First-principles data

gas-phase reaction GeH3(OiPr) → GeH3 + OiPr | ωB97M-V//PBE0-D3(BJ) (remark: not checked against measurements) | ΔH_diss(298 K) of the bond 361.2 kJ mol⁻¹ | Gibbs free energy of reaction at 298 K and 1 bar 313 kJ mol⁻¹ | Gibbs free energy of reaction at 500 K and 1 bar 279 kJ mol⁻¹ | Gibbs free energy of reaction at 700 K and 1 bar 245 kJ mol⁻¹
the gas-phase reaction Mg(iPr)Cl → MgCl + iPr | PBE0-D3(BJ) (remark: not checked against measurements) | ΔH_diss(298 K) of the bond 195.6 kJ mol⁻¹ | ΔrS(298 K, 1 bar) 161 J/(mol K)